First-principles data

Formula & Symmetry & Theory & Remark & Result \\
\hline
rhombohedral B$_6$P(01-12) with a trigonal MgO$_2$H$_2$(0001) overlayer & - & r²SCAN+rVV10 & - & interfacial work of separation 0.291 J m⁻²; smallest cross-interface atomic separation 2.44 angstrom; dipole potential step across the interface -0.454 eV \\
NaSb$_{0.25}$Ta$_{0.75}$O$_3$–LaAlO$_3$ heterointerface on a (001) NdGaO$_3$ substrate & - & a dielectric-dependent hybrid + spin-orbit coupling & - & hole barrier from the first layer into the second layer -0.442 eV; calculated E$_g$(first layer) 4.89 eV; calculated E$_g$(second layer) 5.44 eV \\
Fm-3m Al(110) on Immm Ti3B4(001) & - & r²SCAN+rVV10 & - & interfacial work of separation 2.94 J m⁻²; smallest cross-interface atomic separation 2.30 angstrom; ΔΦ (film relative to the substrate) 0.313 eV \\
rhombohedral GaF$_3$(01-12)/HfO$_2$(001) [Pbca] heterostructure, lattice match 3 & - & r²SCAN+rVV10 with HSE06 band edges & - & hole barrier from the film into the substrate -2.50 eV; electron barrier from the substrate into the film -0.744 eV \\
Ga$_{0.3125}$In$_{0.6875}$As–Al$_{0.8125}$Ga$_{0.1875}$As$_{0.625}$Sb$_{0.375}$ heterointerface on a (001) InP substrate & - & HSE06 + spin-orbit coupling & - & electron barrier from the first layer into the second layer 0.992 eV; hole barrier from the first layer into the second layer 0.0528 eV; calculated E$_g$(first layer) 0.477 eV; calculated E$_g$(second layer) 1.52 eV \\
bilayer with TeO$_2$ on top of ZrSe$_2$ & - & r²SCAN+rVV10 with HSE06 band edges & - & electron barrier from the bottom layer into the top layer 1.95 eV \\
tetragonal TlLaF$_4$(101) slab & No. 123 & DFT-r2SCAN & - & E$_{surf}$ 0.33 J m⁻² \\
monoclinic ScNbO$_4$(010) with a rhombohedral ScBO$_3$(10-11) overlayer & - & r²SCAN+rVV10 & - & interfacial work of separation 1.35 J m⁻²; smallest cross-interface atomic separation 2.00 angstrom; dipole potential step across the interface -0.267 eV \\
cubic BP(110) with a cubic Fe(110) overlayer, lattice match 2 & - & r²SCAN+rVV10 with HSE06 band edges & this method failed a lab check: a barrier's change between two metals on one substrate & Schottky barrier height for electrons 1.10 eV; Schottky barrier height for holes 0.854 eV \\
rhombohedral Bi$_2$Te$_2$Se(0001) with an orthorhombic Y$_3$Ge$_5$(010) overlayer & - & r²SCAN+rVV10 & this method failed a lab check: work of separation & interfacial work of separation 0.641 J m⁻² \\
I-4 Ni3P(110) on P42/mnm TiO2(100) & - & r²SCAN+rVV10 & - & smallest cross-interface atomic separation 1.95 angstrom; dipole potential step across the interface -0.577 eV \\
Ir(111) on SnO2(110) (rutile structure) & - & r²SCAN+rVV10 & this method failed a lab check: a work of adhesion's change between two substrates & interfacial work of separation 1.77 J m⁻²; effective work of adhesion min(W$_{sep}$, 2γ_metal) 1.77 J m⁻²; Young's contact angle 113 ° \\
ScTi on amorphous ZrO2 & - & DFT-r2SCAN & a learned potential made the glass; this method failed a lab check: effective work function on HfO₂ & effective work function (EWF) 3.65 eV \\
Ge0.5625Si0.4375–Sn0.125Si0.875 heterointerface on a (110) Sn0.125Si0.875 substrate & - & HSE06 + spin-orbit coupling & - & electron barrier from the first layer into the second layer -0.263 eV; hole barrier from the first layer into the second layer 0.118 eV; calculated E$_g$(first layer) 0.984 eV; calculated E$_g$(second layer) 0.839 eV \\
cubic BaZrO$_3$(100) with a skutterudite IrAs$_3$(100) overlayer & - & r²SCAN+rVV10 & - & interfacial work of separation 0.871 J m⁻²; smallest cross-interface atomic separation 1.82 angstrom; dipole potential step across the interface 2.71 eV \\
a-SiO$_2$/(Zr,W)O$_x$/a-HfO$_2$ (Zr:W = 75:25 in the interlayer) & - & DFT-r2SCAN & a learned potential made the glass & Vth change -0.059 V; thickness increase 3.09 angstrom; (E − E$_{crystalline}$ oxide) per cation 0.318 eV \\